First-principles data

With ωB97M-V//ωB97X-D3(BJ), we obtain for the unimolecular decomposition PtBr(CO)₂⁻ → CO + PtBr(CO)⁻ in vacuum (remark: not checked against measurements) a dissociation energy at 0 K of 0.57 eV.

With r2SCAN+rVV10, we obtain for monoclinic (P21/c) HfO2 (clamped to the polar phase's (111) plane at 0% biaxial strain, in its own lowest orientation) (remark: the monoclinic phase is strongly distorted) a mean Born effective charge of Hf of 5.20 e and a mean Born effective charge of O of -2.60 e.

With RPBE//r2SCAN+rVV10, we obtain for the reaction O-H* + SiMe3(OMe) → O-SiMe3* + MeOH (first ligand exchange) on hydroxylated α-Al2O3(0001), with 15.3 bridging OH per nm² (1.37 nm² cell) (remark: r2SCAN+rVV10 missed its lab check on barriers) an activation barrier (from the adsorbed state) of 2.03 eV, a transition-state energy (relative to the separated reactants) of 2.23 eV, a reverse barrier (from an intermediate) of 0.04 eV and an overall barrier (largest rise from any state to a later one, desorption included) of 2.23 eV.

With transition-state theory on optB88-vdW//r2SCAN+rVV10 (no better than guessing on published processes), we obtain for the initial uptake of MoCl5 after the inhibitor pyridine (100 Pa; a full layer wherever it stays) on bare Mo(110) vs. methylated amorphous SiO₂ standing in for SiOCH, σ(Si-CH₃) = 2.8 nm⁻², σ(OH) = 1.4 nm⁻² (precursor at 10 Pa) (remark: r2SCAN+rVV10 missed its lab check on sticking probabilities; first steps on ideal surfaces, not a film's selectivity; one patch of a glass that a learned potential made; the limits are for a further step that takes 1 s or no time; the slab may have a lower form; this approach missed its lab check on selectivity; uptake on Mo(110) may be too high) a lower limit of log10 of the uptake rate on Mo(110) over that on SiOCH (400 °C) of -3.8, a lower limit of log10 of the uptake rate on Mo(110) over that on SiOCH (550 °C) of -5.5, a upper limit of log10 of the uptake rate on Mo(110) over that on SiOCH (400 °C) of 2.9 and a upper limit of log10 of the uptake rate on Mo(110) over that on SiOCH (550 °C) of 3.2.

Calculations on HfO₂:Ce (Pca2₁, Ce on 6.25% of cation sites) ((111) film at -3% biaxial strain, one quasi-random Hf30Ce2O64 cell, single domain, axis 1 the long one and 3 along the polarization as counted from fluorite) with r2SCAN+rVV10 (remark: not checked against measurements) yield a piezoelectric constant d33,f of a clamped film (along its normal) of -3.97 pm/V.

Calculations on the reaction ZrH3* + F* + SiH4(g) → ZrH4* + SiH3F(g) at a top Zr atom (originally bonded to already come out onto the surface, 6.4 Å from its site, and has 6 F) on fluorinated monoclinic ZrO₂(1̄11) surface at a F coverage of 18.0 nm⁻² (in a rebuilt form of the surface, 1.33 nm² cell) with RPBE//r2SCAN+rVV10 (remark: not checked against measurements; includes a rearrangement of the surface; the surface has many rebuilt forms, and lower ones may exist; the surface is metastable, as it has a lower form) yield a reaction energy of the ligand's uptake of 1.03 eV.

With r2SCAN on r2SCAN+rVV10 geometries, we obtain for a surface Ru atom (bonded to H and 9 Ru, and to Si of the adsorbate; 0.1 Å above the adsorbate-free surface's top heavy atom; one of 3 alike) beside reacted SiH3(NMe2) (split into C2H6NSi (on Ru) and 3 × H (on Ru)) on uncovered (0001) face of ruthenium (coverage 0.99 per nm²) (remark: other products may be lower) a Bader charge of Ru (ground state) of -0.18 e, a Bader charge of Ru (with the core hole, counting its charge) of -0.46 e and a range of the initial-state Ru 3d5/2 shifts over the like atoms (highest less lowest) of 0.09 eV.

Calculations on AlN (#186) (wurtzite structure, in compression along [2-1-10], other stresses relaxed) with DFT-r2SCAN (remark: past the first instability in r2SCAN) yield a strain energy (at 16% compressive strain) of 412.4 meV/atom, a strain energy (at 18% compressive strain) of 548.7 meV/atom, a strain energy (at 20% compressive strain) of 713.2 meV/atom, a strain energy (at 22% compressive strain) of 910.9 meV/atom, a strain energy (at 24% compressive strain) of 1146.7 meV/atom and a strain energy (at 26% compressive strain) of 1427.1 meV/atom.

With rev-vdW-DF2, we obtain for the surface step W(CH₃)* + H* → W* + CH₄* on a W(110) surface (remark: this method missed its lab check; only an estimate, as no saddle converged) an activation barrier from the separately adsorbed reactants of 0.82 eV.

Calculations on AlI adsorbed on the Cu(111) surface with optB88-vdW//rev-vdW-DF2 (remark: the same calculation in rev-vdW-DF2 missed its lab check) yield an adsorption energy (negative if bound) of -2.18 eV and a formation energy (against Al(s), HI(g) and H2(g)) of -1.86 eV.

Calculations on the gas-phase dissociative electron attachment e⁻ + Si(iPr)F2 → Si(iPr)F + F⁻ with ωB97M-V//ωB97X-D3(BJ) (remark: not checked against measurements) yield a thermochemical threshold energy at 0 K of 1.74 eV.

With r2SCAN-D4//ωB97X-D3(BJ), we obtain for the gas-phase dissociative electron attachment e⁻ + SiMe3Br → SiMe3⁻ + Br (remark: not checked against measurements) a thermochemical threshold energy at 0 K of 3.57 eV.